First-principles data

[r2SCAN on HSE06 geometries] hexagonal GaN, interstitial cobalt atom, charge +1, spin 1, about C3v symmetry, nucleus: Ga with 4 N at 1.94 to 1.95 Å, 4.06 Å from the atom with the most spin, mean of 3 alike: CQ(⁶⁹Ga) = 7.30 MHz, Voronoi spin population of the atom = 0.011 electrons